Simulation summary

[HSE06@PBE] wurtzite GeC (space group P63mc), (10-10)-oriented surface, 16.9-Å-thick slab passivated with hydrogen: electron affinity = 1.47 eV
[r²SCAN] barium hafnium titanium oxide (Ba3HfTi2O9) (space group Pmm2), neutral Ba vacancy (site 2 of 2), 30-atom cell, chemical potentials of the pure elements (remark: doubtful: it includes the strain energy of another functional's geometry): formation energy = 10.04 eV
[GLLB-SC] ordered GaTe0.25Se0.5S0.25 (space group P2/m): theoretical smallest direct gap = 1.455 eV
[GGA-PBEsol] iridium oxide (IrO2) (space group P42/mnm), (001)-oriented surface, 6.3 Å slab: surface energy = 2.59 J/m2